Simulation summary

When LiSc2Cl6 (space group C2/c) is calculated with r²SCAN, the density ρ is 2.38 g cm⁻³ and the cohesion energy is 4.22 eV/atom.

When Cs3Ag2Au (space group Immm) is calculated with GGA-PBE, the density ρ is 4.04 g cm⁻³, the energy above the lowest-energy combination of other phases is 64 meV per atom and the cohesion energy is 1.75 eV/atom.

When WMnSb (space group F-43m) is calculated with r²SCAN, the density ρ is 11.84 g cm⁻³, the energy above the lowest-energy combination of other phases is 413 meV per atom and the cohesion energy is 4.32 eV/atom.

When Co3Pt2O6(OH)4 (space group P-1) is calculated with r²SCAN, the density ρ is 6.83 g cm⁻³, the energy above the lowest-energy combination of other phases is 62 meV per atom and the cohesion energy is 4.32 eV/atom.

We ran r²SCAN on Li4Ca2O(BO3)2 (space group C2/m) and found that its density ρ is 2.50 g cm⁻³, its energy above the lowest-energy combination of other phases is 33 meV per atom and its cohesion energy is 5.53 eV/atom.

When PbW2O7 (space group Fmm2) is calculated with r²SCAN, the density ρ is 8.80 g cm⁻³, the energy above the lowest-energy combination of other phases is 141 meV per atom and the cohesion energy is 5.90 eV/atom.

We ran r²SCAN on Sr2FeRhO6 (space group P4/mmm) and found that its density ρ is 6.07 g cm⁻³, its energy above the lowest-energy combination of other phases is 24 meV per atom, its cohesion energy is 5.12 eV/atom and its DOS at the Fermi level is 0.27 per eV per atom.

When FrYS2 (space group R-3m) is calculated with r2SCAN+rVV10, the density ρ is 5.31 g cm⁻³.

When WIrB (space group Pnma) (spin polarization neglected) is calculated with GGA-PBE, the density ρ is 17.65 g cm⁻³, the cohesion energy is 7.56 eV/atom and the DOS at the Fermi level is 0.28 per eV per atom.

We ran r2SCAN+rVV10 on Pm2Y2S3F2 (space group R-3m) and found that its density ρ is 5.73 g cm⁻³ and its DOS at the Fermi level is 0.376 per eV per atom.

We ran r²SCAN on GaAlO3 (space group R32) and found that its density ρ is 5.30 g cm⁻³ and its cohesion energy is 5.67 eV/atom.

We ran r2SCAN+U on PbFe2F6 (space group C2/c) and found that its density ρ is 5.54 g cm⁻³ and its energy above the lowest-energy combination of other phases is 35 meV per atom.

We ran r²SCAN on Rb2NaInF6 (space group Fm-3m) and found that its density ρ is 4.33 g cm⁻³, its energy above the lowest-energy combination of other phases is -49 meV per atom and its cohesion energy is 4.04 eV/atom.

Experimentally, CrS (phase not stated) has a density of 4.09 g/cm³ and a cohesive energy of 824 kJ/mol (heats of formation). When CrS (space group P4_2/mmc) is calculated with r²SCAN, the density ρ is 3.46 g cm⁻³, the energy above the lowest-energy combination of other phases is 109 meV per atom and the cohesion energy is 4.01 eV/atom.

When AgO (P21/c) is measured, the density is 7.483 g/cm³ (298 K). We ran GGA-PBE on monoclinic AgO and found that its density ρ is 7.16 g cm⁻³, its energy above the lowest-energy combination of other phases is 30 meV per atom and its cohesion energy is 2.89 eV/atom.

We ran r2SCAN+rVV10 on TlTaOI4 (space group C2) and found that its density ρ is 6.75 g cm⁻³, its energy above the lowest-energy combination of other phases is 0 meV per atom and its cohesion energy is 3.88 eV/atom.

When EuMnSbF (space group P4/nmm) is calculated with r²SCAN, the density ρ is 6.75 g cm⁻³, the energy above the lowest-energy combination of other phases is -50 meV per atom and the cohesion energy is 4.21 eV/atom.

When SrHf(BO3)2 (space group R-3c) is calculated with r²SCAN, the density ρ is 5.23 g cm⁻³, the energy above the lowest-energy combination of other phases is -12 meV per atom and the cohesion energy is 6.96 eV/atom.

Experiment gives LiHS (P42/mmc) a density of 1.38 g/cm³. When LiHS (space group P4122) is calculated with r²SCAN, the density ρ is 1.41 g cm⁻³, the energy above the lowest-energy combination of other phases is -29 meV per atom and the cohesion energy is 3.16 eV/atom.

We ran r²SCAN on Y3Pt2Sn3 (space group Cmcm) and found that its density ρ is 8.99 g cm⁻³, its energy above the lowest-energy combination of other phases is 20 meV per atom, its cohesion energy is 5.27 eV/atom and its DOS at the Fermi level is 0.29 per eV per atom.

We ran rev-vdW-DF2 on Cs2Ta3O5Cl7 (space group Amm2) (spin polarization neglected) and found that its density ρ is 4.69 g cm⁻³.

We ran r2SCAN+rVV10 on Ca2TlN (space group Cmcm) and found that its density ρ is 5.69 g cm⁻³, its energy above the lowest-energy combination of other phases is -23 meV per atom, its cohesion energy is 3.73 eV/atom and its DOS at the Fermi level is 0.30 per eV per atom.

When Gd3Ni2 (space group P-4c2) is calculated with GGA-PBE, the density ρ is 8.44 g cm⁻³, the energy above the lowest-energy combination of other phases is 129 meV per atom, the cohesion energy is 4.32 eV/atom and the DOS at the Fermi level is 1.15 per eV per atom.

In the lab, LiMnO2 (orthorhombic, Pmmn) shows a density of 4.2 g/cm³. We ran r2SCAN+U+rVV10 on LiMnO2 (space group Pnma) and found that its density ρ is 4.33 g cm⁻³.